DFT results

DFT-PBEsol predicts that Zn3Cu2PdSc3 (P-62m, No. 189) has a density of 6.487 g/cm³, a mean distance to the nearest neighbour of 2.624 Å and a mean distance from Sc to its 13 nearest neighbours of 2.930 Å.

HSE12s predicts that a (110) film of RuNi2Cu2Al5 (about 8 Å thick (on the ordered crystal's own axes), with In for the outermost Al) has a work function of 4.22 eV.

TM gives a (001) thin film of Pd4Cr (about 8 Å thick, with Ta for the outermost Cr) a calculated band gap of 0.00 eV.

r²SCAN+SOC gives a neutral Mo antisite on the Cr site (Mo_Cr) in CrMo4 (I4/m, No. 87) (25-atom cell) a density of states within about 0.4 eV of the Fermi level of 0.641 states/eV per atom.

DSH gives a neutral Ba interstitial in cubic BaF2 (Fm-3m) (24-atom cell) a calculated widest gap near the Fermi level of 9.192 eV and a calculated gap between filled and empty levels of 2.711 eV. When undoped BaF2 (Fm-3m) is measured, the band gap is 10.5 eV.

DFT-r2SCAN predicts that the Hf4NO(001) surface (P21/c, No. 14) (14.0 Å film) has a surface energy of 2.71 J/m².

DFT-r2SCAN gives a (110) thin film of CoCaLiH6 (about 9 Å thick) an ionization energy of 5.10 eV.

DFT-PBEsol gives Y3SbO6 (R-3, No. 148) an electron effective mass of 2.73 electron masses.

DFT (LDA) predicts that the ordered Mg0.25Cd0.25Zn0.5O(100) surface (I-4m2, No. 119) (11.1 Å film) has an electron affinity of 4.47 eV.

DFT-PBEsol gives neutral interstitial Al (Al_i) in ordered In0.75Al0.25P0.5Sb0.5 (Fmm2, No. 42) (32-atom cell) a calculated gap between filled and empty levels of 0.000 eV.

HISS predicts that the (001) surface of ZrPdSb (Pnma) (11.9 Å film) has a work function of 3.74 eV.

DFT-PBEsol predicts that the (001) surface of Ni3Sn (Pmmn) (13.5 Å film) has a work function of 4.73 eV.

r²SCAN+rVV10 predicts that Cr substituting for Al in Ti3Al (P63/mmc) (1 in 6) (remark: doubtful: the moment doesn't fit the electron count, so bands are partly filled on this k-mesh) has a calculated gap between filled and empty levels of 0.000 eV.

r²SCAN+D3(BJ) predicts that ordered GaSe0.75S0.25 (Pmn21, No. 31) has a lattice constant a of 3.712 Å, a lattice constant b of 15.96 Å and a lattice constant c of 6.424 Å.

DFT-HSE06 predicts that Ag substituting for Mg in Mg2CdZn2Te5 (I-4m2) (1 in 10) has a calculated widest gap near the Fermi level of 2.095 eV and a calculated gap between filled and empty levels of 0.000 eV.

DFT-r2SCAN gives InCu6O8 (Fm-3m, No. 225) a lattice constant a of 9.130 Å.

DFT-HSE06 gives ordered GaP0.4As0.4Sb0.2 (C2, No. 5) a calculated band gap of 1.74 eV.

DFT-HSE06 gives K substituting for Rb in RbHS (R3m) (1 in 12) (remark: doubtful: it includes the strain energy of another functional's geometry) a substitution energy of 0.01 eV.

PET-OMat-S (machine-learned potential) predicts that the GaAu2BaGe(100) surface (P4/nmm, No. 129) (9.2 Å film) has a surface energy of 0.60 J/m².

r²SCAN-L gives Al2In4N5As (Cm, No. 8) a density of states within about 0.4 eV of the Fermi level of 0.067 states/eV per atom.

DFT-HSE06 predicts that Se at the S position (Se_S) (site 2 of 3) in Sr2SiS4 (P21/m, No. 11) (1 in 16) has a lattice constant a of 6.628 Å, a lattice constant b of 6.666 Å, a lattice constant c of 8.287 Å, a mean distance from the doped site to its nearest neighbour of 2.260 Å and a change in volume per atom of 0.731 %.

r²SCAN+D4 gives a neutral Se vacancy (V_Se) (site 3 of 3) in ordered Cd0.75Zn0.25S0.25Se0.75 (Pm, No. 6) (32-atom cell, from the pure elements) (remark: doubtful: it includes the strain energy of another functional's geometry) a formation energy of 2.60 eV.

BEEF-vdW gives a (110) film of Ba3Pd2Ge4 (about 8 Å thick (on the ordered crystal's own axes), with Zn for the outermost Pd) a calculated band gap of 0.00 eV.

DFT-r2SCAN predicts that Cd at the Ag position (Cd_Ag) (next to 6 Ag and 6 Pt) in Ag3Pt2 (R-3m, No. 166) (1 in 21) has a substitution energy of -0.59 eV.